First-principles data

Crystal	Space group	Functional	Result
C10H10Cl2N2O	P-1	r2SCAN+rVV10 shifted to the HSE06 gap	RI (long-wavelength limit) 1.75; optical dielectric constant 3.05; real part of the complex refractive index at 589 nm 1.79; long-wavelength birefringence 0.115; Δn at 589 nm 0.128; Abbe number 26
Ca2FeN2	Pnma	r2SCAN shifted to the HSE06 gap	RI (long-wavelength limit) 2.72; optical dielectric constant 7.41; real part of the complex refractive index at 589 nm 3.23; long-wavelength birefringence 0.290; Δn at 589 nm 0.620; absorption threshold for vertical transitions at α = 1 μm⁻¹ 1.87 eV
C9H17NO3	P21	r2SCAN+rVV10 shifted to the HSE06 gap	RI (long-wavelength limit) 1.57; optical dielectric constant 2.48; real part of the complex refractive index at 589 nm 1.59; long-wavelength birefringence 0.041; Δn at 589 nm 0.044; Abbe number 62
SnGe3Te4	Pmn21	r2SCAN+rVV10 shifted to the HSE06 gap	RI (long-wavelength limit) 6.17; optical dielectric constant 38.1; real part of the complex refractive index at 589 nm 4.64; long-wavelength birefringence 1.446; Δn at 589 nm 3.084; absorption threshold for vertical transitions at α = 1 μm⁻¹ 0.79 eV
Tl2CuAuCl6	I4/mmm	r2SCAN shifted to the HSE06 gap with spin–orbit coupling	RI (long-wavelength limit) 4.07; optical dielectric constant 16.6; long-wavelength birefringence 2.463; Δn at 589 nm 1.808; absorption threshold for vertical transitions at α = 1 μm⁻¹ 0.62 eV; computed absorption edge offset above Eg 0.12 eV
Cs2IF	P4/nmm	r2SCAN shifted to the HSE06 gap with spin–orbit coupling	RI (long-wavelength limit) 1.67; optical dielectric constant 2.78; real part of the complex refractive index at 589 nm 1.70; long-wavelength birefringence 0.011; Δn at 589 nm 0.014; Abbe number 31
CsGdS2	R-3m	r2SCAN+rVV10 shifted to the HSE06 gap	RI (long-wavelength limit) 2.19; optical dielectric constant 4.81; real part of the complex refractive index at 589 nm 2.30; long-wavelength birefringence 0.068; Δn at 589 nm 0.088; Abbe number 14
Ga2PoSe2	I41md	r2SCAN shifted to the HSE06 gap with spin–orbit coupling	RI (long-wavelength limit) 2.76; optical dielectric constant 7.64; real part of the complex refractive index at 589 nm 3.28; long-wavelength birefringence 0.023; Δn at 589 nm 0.160; absorption threshold for vertical transitions at α = 1 μm⁻¹ 1.89 eV